First-principles data

When the reaction O-H* + Ru(EtCp)2 → O-Ru(EtCp)* + EtCpH (Ru(EtCp)2 = bis(ethylcyclopentadienyl)ruthenium) at a full inhibitor layer of (dimethylamino)trimethylsilane (bound by SiMe3(NMe2) + H* → SiC3H9* + C2H7N; 3.1 per nm²) on hydroxylated m-HfO₂(-111) (2.3 terminal OH/nm², 2.3 bridging OH/nm²) (1.31 nm² cell) is calculated with r2SCAN+rVV10 (remark: not checked against measurements; crowded by its periodic images; from a constrained structure, not a true saddle), the activation barrier from the adsorbed state is 6.22 eV.
When the reaction MoF6 → MoF5* + F* (opening one of the surface's Si-N bonds) on (0001)-oriented β-Si₃N₄ surface exposing 6.0 Si-H sites/nm² and 6.0 NH sites/nm² (1.50 nm² cell) is calculated with HSE06-D3(BJ)//r2SCAN+rVV10 (remark: r2SCAN+rVV10 missed its lab check on barriers; includes a rearrangement of the surface; the adsorbed molecule has a nearly broken bond; the path was followed in a higher electronic state), the activation barrier from the adsorbed state is 4.19 eV.
When the reaction Mo(CO)6 → Mo(CO)5* + CO* at a full inhibitor layer of thiophene (bound by thiophene → C4H3S* + ½ H2; 3.9 per nm²) on clean (100)-oriented TiN surface (1.78 nm² cell) is calculated with rev-vdW-DF2//r2SCAN+rVV10 (remark: not checked against measurements; from a constrained structure, not a true saddle; its electronic state is in doubt; the inhibitors move aside, over an unknown barrier), the activation barrier from the adsorbed state is 2.74 eV.
We ran r2SCAN+rVV10 on the reaction C5H7N2* + H2O → IMe + OH* at a full inhibitor layer of 1,3-dimethylimidazol-2-ylidene (bound by IMe → C5H7N2* + ½ H2; 3.8 per nm²) on bare Ru(0001) (1.57 nm² cell) (remark: this method missed its lab check on layers' densities and losses) and found that its activation barrier from the adsorbed state is 1.28 eV, its saddle-point energy relative to the isolated reactants is 0.75 eV, its ΔE_r for forming the adsorbed products from the non-interacting reactants is 0.18 eV, its energy of the separated products relative to the separated reactants is 2.08 eV, its reaction energy from the separated reactants to the separated products, with the surface annealed is 1.43 eV and its energy cost of desorbing the volatile by-product is 1.90 eV.
We ran r2SCAN+rVV10 on the reaction C10H23Si* + H2 → C10H24Si + H* at a full inhibitor layer of (dimethylamino)dimethyl(octyl)silane (bound by SiMe2(nOct)(NMe2) + H* → SiC10H23* + C2H7N; 0.7 per nm²) on SiOCH model surface of methylated a-SiO₂ (2.8 Si-CH₃/nm², 1.4 OH/nm²) (1.45 nm² cell) (remark: this method missed its lab check on layers' densities and losses; crowded by its periodic images; one patch of a glass that a learned potential made; the slab may have a lower form) and found that its activation barrier from the adsorbed state is 2.63 eV and its saddle-point energy relative to the isolated reactants is 2.55 eV.
We ran r2SCAN+rVV10 on the reaction SiMe3(NMe2) → C5H14NSi* + H* (by C-H scission; SiMe3(NMe2) = (dimethylamino)trimethylsilane) on bare Ta(110) (1.23 nm² cell) (remark: this method missed its lab check on barriers) and found that its activation barrier from the adsorbed state is 0.33 eV and its saddle-point energy relative to the isolated reactants is -0.89 eV.
We ran rev-vdW-DF2//r2SCAN+rVV10 on the reaction Ru(C6H6)(chd·H)* + H2 → RuH(C6H6)* + chd·H2 on Si(100)-(2×1), with one H on each dimer atom, carrying the product of Si-H* + Ru(C6H6)(chd) → Si-Ru(C6H6)(chd·H)* (1.18 nm² cell) (remark: not checked against measurements; a higher saddle may lie on the way; a lower path may exist; the saddle covers only part of the step) and found that its activation barrier from the adsorbed state is 0.96 eV and its saddle-point energy relative to the isolated reactants is 0.88 eV.
We ran optB88-vdW//r2SCAN+rVV10 on the reaction Si-H* + SiH3Cl → Si-SiH3* + HCl on Si₀.₅Ge₀.₅(100)-2×1 surface with one hydrogen atom bonded to each end of every dimer (1.22 nm² cell) (remark: r2SCAN+rVV10 missed its lab check on barriers; one random arrangement of the alloy) and found that its activation barrier from the adsorbed state is 1.74 eV and its saddle-point energy relative to the isolated reactants is 1.39 eV.